First-principles data

Q: What does binary-encounter-Bethe (BEB) theory on G0W0 levels//ωB97X-D3(BJ) give for gaseous Te(OH)(OiPr) (name: hydroxo(isopropoxo)tellurium) (remark: not checked against measurements)?
A: The Maxwellian electron-impact ionization rate coefficient at Te = 2 eV is 7.1e-16 m³/s, the Maxwellian electron-impact ionization rate coefficient at Te = 3 eV is 4.7e-15 m³/s, the Maxwellian electron-impact ionization rate coefficient at Te = 5 eV is 2.6e-14 m³/s and the Maxwellian electron-impact ionization rate coefficient at Te = 10 eV is 1.3e-13 m³/s.

Q: What does r²SCAN give for a periodically ordered alloy containing 1 Mo_Cu per 16 Cu lattice sites in Cu (Fm-3m, no. 225) (neutral Cu15Mo cell of symmetry Im-3m, in tension along [110], other stresses relaxed) (remark: run without spin, though a magnetic state lies lower at the highest stress)?
A: The volumetric strain at a tensile strain of 8.1% is 1.3 %, the volumetric strain at a tensile strain of 8.8% is 1.2 % and the volumetric strain at a tensile strain of 10% is 1.0 %.

Task: estimate the r2SCAN+rVV10 result for the band of the rock of CH3 bonded to Si (mixed with the antisymmetric Si-C stretch of CH3 bonded to Si; the 3rd highest in wavenumber of 3 such; 2 modes per cell) at the reacting site after the step SiMe3(NMe2) → SiMe3* + NMe2* on clean Ag(111) surface (1.2 nm² cell) (remark: such values missed their lab check in r2SCAN+rVV10; the product may have lower forms).
Answer: harmonic wavenumber of the lowest mode in the band 674 1/cm and harmonic frequency ω of the band's highest-frequency mode 679 1/cm

Q: What does RPBE//rev-vdW-DF2 give for the dissociation of adsorbed CO into adsorbed C and O atoms on Ir(211) with 9.1 preadsorbed CO per nm² (1.09 nm² cell)?
A: The activation barrier relative to the adsorbed reactant is 2.93 eV, the activation energy of the reverse reaction from the separately adsorbed products is 0.92 eV, the transition-state energy referenced to the vapour-phase reactant is 2.05 eV and the ΔΔE_TS (covered − clean, each vs. gas phase) is 1.66 eV.

Q: What does r²SCAN give for Sc-substituted polar orthorhombic HfO2 with Sc on 12.5% of cation sites and 3.12% of the O sites vacant to compensate it (clamped to the polar phase's (111) plane at -2% biaxial strain, in its own lowest orientation, one quasi-random Hf28Sc4O62 cell) (remark: not checked against measurements)?
A: The shortest cell edge in the pseudocubic setting is 5.021 Å, the intermediate pseudocubic lattice parameter is 5.049 Å and the longest pseudocubic axis is 5.172 Å.

Q: What does rev-vdW-DF2 give for Zr(CH3C(CH2)CH3)I3 adsorbed on Al-terminated D023-ZrAl3(110)?
A: The net adsorbate charge (Bader partitioning of the electron density) is -1.91 e, the adsorption-induced work function change at a coverage of one adsorbate per 1.47 nm² is 0.02 eV and the highest harmonic vibrational frequency of the adsorbate is 2982 1/cm.

Task: estimate the RPBE result for O diffusion along the coincidence interface of Cu(111) with O-terminated α-quartz SiO2(0001) (matched at 4:1 surface cells, rotated by 0°, SiO2 strained by 2.8% and 2.8%) (remark: the same calculation in r2SCAN missed its lab check; an idealized interface).
Answer: segregation energy referenced to the solute's lowest-energy site in bulk Cu (negative values favor segregation) -1.03 eV

Task: estimate the HSE06 result for an O vacancy near the interface of Al2SiO5 on GaN(0001) (3.0 Å into the amorphous Al2SiO5 from interface 1, the Ga face, (0001), of GaN against Al2SiO5, total charge 0, reaction: the O vacancy + H2 → 2 H on its cations) (remark: one path at one site in one model; may include a change elsewhere in the stack; not checked against measurements).
Answer: energy change from the isolated neutral site and gaseous H2 to the initial state 0.48 eV, transition-state energy relative to the isolated neutral site and gas-phase H2 1.28 eV and formation energy of the final state from the neutral site and gas-phase H2 -0.07 eV

Q: What does HSE06 give for a substitutional aluminum dopant next to a substitutional nitrogen dopant in C (Fd-3m, no. 227) (charge -1, spin 1/2, about Cs symmetry, nucleus: Al with 1 N at 1.71 Å and 3 C at 1.78 to 1.80 Å, part of the defect, 2.64 Å from the atom with the most spin)?
A: The ²⁷Al quadrupolar coupling constant is 8.86 MHz, the quadrupole asymmetry parameter is 0.09, the site spin magnetisation (Voronoi-cell integration) is 0.002 electrons, the site-projected net spin of p character (PAW sphere) is -0.002 electrons and the integrated d spin density inside the atomic PAW sphere is 0.001 electrons.

Task: estimate the HSE06 on r2SCAN geometries result for an O atom (bonded to 2 In and 1 Ga; 3.69 Å from the defect) at an O vacancy with one H 2.4 Å away (charge -1; as H on metal; the missing O was bonded to 1 In, 1 Ga and 2 Zn; the metals nearest to the vacant site are In at 1.7 Å, In at 1.9 Å, Ga at 2.5 Å, In at 2.5 Å and In at 3.4 Å) in amorphous phase of In-Ga-Zn-O with 3:2:1 cation stoichiometry (remark: such values missed their lab check; a learned potential made the glass; it may ionize in a larger cell; metals trap two of the electrons, and in HSE06 such forms are almost never as stable as charge +1).
Answer: ¹⁷O quadrupole coupling constant (C_Q) 3.59 MHz

Task: estimate the r²SCAN result for brittle cleavage along a (100) sheet of Pd solutes occupying Mo lattice sites in Mo (Im-3m, no. 229) (2.52 Pd per nm² or 1 per 4 primitive cells of the plane, neutral cell, cut between atomic planes 1.58 Å apart) (remark: r2SCAN probably overstates the clean faces' magnetism).
Answer: decohesion stress at 0.25 Å opening without atomic relaxation 25.7 GPa, decohesion stress at 0.45 Å opening without atomic relaxation 34.7 GPa, decohesion stress at 0.65 Å opening without atomic relaxation 37.3 GPa, decohesion stress at 0.9 Å opening without atomic relaxation 35.1 GPa, decohesion stress at 1.4 Å opening without atomic relaxation 25.3 GPa and decohesion stress at 2.2 Å opening without atomic relaxation 11.3 GPa

Q: What does RPBE//r2SCAN+rVV10 give for the etch step *Ga + *OH + HF(g) → *Ga-F + H2O(g) (HF turning OH into H2O; once the site has reacted with 1 HF) on pristine β-Ga2O3(010) (1.37 nm² cell) (remark: not checked against measurements; a higher saddle may lie on the way; includes a rearrangement after desorption; the surface is metastable, as it has a lower form)?
A: The effective barrier (largest energy rise from an earlier to a later state along the pathway, including desorption) is 0.97 eV.

Q: What does G0W0@ωB97X-D3(BJ)//ωB97X-D3(BJ) give for gaseous SnEt3Cl (name: chlorotriethyltin) (remark: not checked against measurements)?
A: The electron binding energy of occupied level 2, numbered downward from the highest with degenerate levels taken together is 11.2 eV, the electron binding energy of occupied level 3, numbered downward from the highest with degenerate levels taken together is 12.8 eV, the electron binding energy of occupied level 4, numbered downward from the highest with degenerate levels taken together is 13.2 eV, the electron binding energy of occupied level 5, numbered downward from the highest with degenerate levels taken together is 13.7 eV, the electron binding energy of occupied level 6, numbered downward from the highest with degenerate levels taken together is 14.8 eV and the electron binding energy of occupied level 7, numbered downward from the highest with degenerate levels taken together is 15.4 eV.

Task: estimate the r²SCAN result for a free-standing 1.15 nm diameter [2-1-10] nanowire of Ni2Al3 (P-3m1) (31 atoms per repeat, as Al19Ni12).
Answer: DOS at EF 0.233 states/(eV atom)

Q: What does binary-encounter-Bethe (BEB) theory on G0W0 levels//ωB97X-D3(BJ) give for gaseous HNO (name: nitroxyl) (remark: this method missed its lab check)?
A: The peak electron-impact TICS is 3.60 Å².

Q: What does ωB97X-D3(BJ) give for gaseous Y(OEt)3⁻ (doublet, anion of: triethoxoyttrium)?
A: The zero-point energy correction is 5.651 eV.

Q: What does PBEsol on HSE06 geometries give for Al on Zr's site next to Ga on Zr's site in monoclinic ZrO2 (P21/c) (charge -1, spin 1/2, about C1 symmetry) (remark: this charge is never the stable one)?
A: The spin population summed over all Al atoms is -0.01 electrons, the spin population summed over all Ga atoms is 0.00 electrons, the spin population summed over all O atoms is 1.02 electrons and the spin population summed over all Zr atoms is -0.01 electrons.

Task: estimate the r2SCAN on HSE06 geometries result for boron on the silicon site next to an interstitial lithium atom in alpha-quartz O2Si (charge +1, spin 1/2, about C1 symmetry, nucleus: O with 1 Si at 1.67 Å and 1 Li at 1.90 Å, with the most spin) (remark: in a test radical the isotropic part was over 25% off the all-electron value).
Answer: isotropic hyperfine interaction with the oxygen-17 nucleus -94.6 MHz and ¹⁷O dipolar hyperfine coupling T (A∥ = a_iso + 2T) -127 MHz

Task: estimate the PBEsol result for antipolar Pbca-Hf0.5Zr0.5O2 with 12.5% of the host cations replaced by aluminum and 3.12% of the oxygen sites left vacant to compensate (clamped to the polar phase's (001) plane at -2% biaxial strain, in its own lowest orientation, one quasi-random Hf14Zr14Al4O62 cell) (remark: not checked against measurements).
Answer: relative phase energy with the monoclinic film taken as zero 47.5 meV per formula unit

Q: What does HSE06 give for Al on Si's site next to Ge on Si's site in 4H-SiC (P63mc) (4H polytype, charge 0, spin 1/2, on the hexagonal site of Si and the hexagonal site of Si, about C1 symmetry, nucleus: Ge with 4 C at 1.95 to 1.98 Å, part of the defect, 4.84 Å from the atom with the most spin) (remark: probably depends on the cell's size; the isotropic part lacks core polarization)?
A: The smallest-magnitude principal value of the ⁷³Ge hyperfine tensor is 8.00 MHz, the ⁷³Ge principal hyperfine coupling constant of intermediate magnitude is 13.4 MHz and the principal ⁷³Ge HFCC of greatest magnitude is 13.8 MHz.

Q: What does transition-state theory with Eckart tunneling on ωB97M-V//ωB97X-D3(BJ) give for the gas-phase ligand-exchange reaction TaHBr4 + SiH4 → TaH2Br3 + SiH3Br (remark: not checked against measurements)?
A: The log10 k at 100 °C (high-pressure limit, k in cm³ molecule⁻¹ s⁻¹) is -25.4, the log10 k at 200 °C (high-pressure limit, k in cm³ molecule⁻¹ s⁻¹) is -22.9, the log10 k at 300 °C (high-pressure limit, k in cm³ molecule⁻¹ s⁻¹) is -21.3 and the log10 k at 400 °C (high-pressure limit, k in cm³ molecule⁻¹ s⁻¹) is -20.1.

Task: estimate the r2SCAN-D4//ωB97X-D3(BJ) result for the vapor-phase conversion of RhH(PF3)3 into RhH3(PF3)3 via H2 oxidative addition (remark: the same calculation in ωB97M-V missed its lab check on transition metals' reaction enthalpies).
Answer: enthalpy of reaction at 298 K -60.6 kJ mol⁻¹

Q: What does CCSD(T)//ωB97X-D3(BJ) give for the reaction of SiH3N(CH3)2 with HBr to form SiH2BrN(CH3)2 and H2 in the gas phase?
A: The enthalpy of reaction at 298 K is -98.0 kJ mol⁻¹.

Q: What does r²SCAN give for substitutional Zn on the Ta site in amorphous Ir45Ta55 (mean over sites) (remark: a learned potential made the glass)?
A: The electrons lost by Zn according to Bader charge analysis is -0.04 e, the volume of the Bader basin of Zn is 12.2 Å³, the magnetic moment of Zn is 0 μ_B and the minimum interatomic distance to Zn is 2.58 Å.

Q: What does r2SCAN with semicore states give for an O atom (bonded to 1 In and 3 Zn at 1.95 to 2.12 Å) (the lower in coupling of 2 such) in amorphous In-Zn oxide (In:Zn = 1:3) (defect-free, quenched sample 6) (remark: such values missed their lab check; a learned potential made the glass)?
A: The ¹⁷O quadrupole coupling constant (C_Q) is -2.62 MHz.

Task: estimate the r²SCAN result for an interstitial carbon atom next to an aluminum vacancy in Al2La (Fd-3m, no. 227) (remark: probably only metastable against splitting into two defects).
Answer: relaxation volume in a 192-site supercell 1.2 Å³, d_min(defect–Al) 1.97 Å, separation between the C defect and the vacancy center 1.77 Å and Q_Bader(C), defect atom -2.35 e

Q: What does r²SCAN give for an additional potassium atom in the amorphous W39Si23N38 matrix (relaxed from the largest voids, mean over sites) (remark: a learned potential made the glass)?
A: The net Bader charge on K in the relaxed resting position is 0.71 e, the atomic volume of K at its relaxed site from Bader analysis is 14.9 Å³, the K magnetic moment at the energy minimum is 0 μ_B and the relaxed NN distance around K is 2.43 Å.

Q: What does ωB97M-V/SMD//B3LYP-D4 give for the aqueous cleavage of the Si-O bond of Si(CH=CH2)(CH3)2-OSiH3 (a cluster model of a silylated oxide or low-k film) by water (helped by H3PO4) (3 further explicit waters, etchant at 1 mol/L, associative path) (remark: this method missed its lab check)?
A: The Gibbs free energy barrier at 25 °C (largest rise from the reactants or any preceding minimum) is 102.3 kJ mol⁻¹, the log10 of the pseudo-first-order Eyring rate constant per bond in s⁻¹ at 25 °C and 1 mol/L etchant is -5.1 and the base-10 logarithm of the second-order rate constant per bond in L/(mol·s) from the Eyring equation at 25 °C and infinite dilution is -5.1.

Q: What does r²SCAN give for an oxygen vacancy next to an interstitial hydrogen atom in bixbyite O3Y2 (charge +1) (remark: such values missed their lab check; the H fills the vacancy)?
A: The initial-state O 1s core-level shift ΔEB with respect to the perfect crystal for the atom at 2.8 Å from the defect centre is 0.41 eV, the initial-state contribution to the O 1s XPS binding-energy shift from the pristine crystal, averaged over 3 atoms 2.9 Å from the defect centre is 0.39 eV, the initial-state O 1s core-level shift ΔEB with respect to the perfect crystal for the atom at 3.1 Å from the defect centre is 0.38 eV, the initial-state O 1s core-level shift ΔEB with respect to the perfect crystal for the atom at 3.4 Å from the defect centre is 0.29 eV, the initial-state contribution to the O 1s XPS binding-energy shift from the pristine crystal, averaged over 3 atoms 3.5 Å from the defect centre is 0.30 eV and the initial-state contribution to the O 1s XPS binding-energy shift from the pristine crystal, averaged over 2 atoms 3.7 Å from the defect centre is 0.28 eV.

Task: estimate the PBEsol on HSE06 geometries result for nitrogen on the oxygen site next to a silicon-on-hafnium antisite in hafnon (HfO4Si) (charge 0, spin 1/2, about Cs symmetry, nucleus: Hf with 7 O at 2.11 to 2.25 Å and 1 N at 2.41 Å, 2.41 Å from the atom with the most spin).
Answer: site spin magnetisation (Voronoi-cell integration) -0.010 electrons

Q: What does r²SCAN give for chromium on the aluminum site in rhombohedral AlLaO3 (R-3c, no. 167) (in its lowest form at each charge) (remark: rough, as the host's stress is far from linear; not checked against measurements)?
A: The linear pressure coefficient of ε(+2/+1) − E_VBM is 3 meV/GPa and the d[EC − ε(+2/+1)]/dP is -9 meV/GPa.

Task: estimate the result of a collision-limit estimate on PBE0-D3(BJ) for the gas-phase reaction VPhCl3 → VCl3 + Ph (remark: not checked against measurements).
Answer: maximum possible log10 k∞ at 300 °C, k∞ in s⁻¹ 0.1 and maximum possible log10 k∞ at 400 °C, k∞ in s⁻¹ 2.9